Computed values

compound; space group; system; theory; remark; result
Cr₅NiTe₈; P2/m, #10; -1.5% (001) biaxial strain, out-of-plane dimension fixed; PBEsol; -; "avg. NN distance rNN 2.641 Å; minimum first-shell coordination distance d_min of Ni 2.618 Å; largest Ni–ligand distance in the first coordination shell 2.936 Å"
C₄HClN₂S₂; P2₁/c, #14; 1.5 GPa; PET-OMat-S+D3(BJ) (machine-learned potential); -; lowest Γ-point phonon frequency excluding acoustic modes (imaginary reported as negative) 46.10 1/cm
FeAg₃F₇; Cmmm, #65; -; OFR2; -; "average DOS within approximately ±0.4 eV of the Fermi level 0.460 states/eV per atom; spin polarisation of the electronic states near the Fermi level 42.65 %; maximum local spin moment 4.085 μ_B"
NbVPd10; C2/m; -; r²SCAN; -; formation energy per atom -0.3 eV/atom
Sc₅P₄S; I4/mmm, #139; -; r²SCAN; -; volume per atom 19 A^3/atom
In₂NP; P3m1, #156; P3m1 ordering, 50% unlike pairs; AM05; doubtful: it includes the strain energy of another functional's geometry; total energy with respect to the P3m1 configuration with 25% unlike-atom pairs 15.99 meV per atom
Hg₄Zn₂S₃Te₃; P3m1, #156; -; SOGGA; -; bulk modulus B0 54 GPa
HfMn₂Ni₉; P4/mmm, #123; +0.75% [100] uniaxial strain; PBEsol; -; volume per atom 11 A^3/atom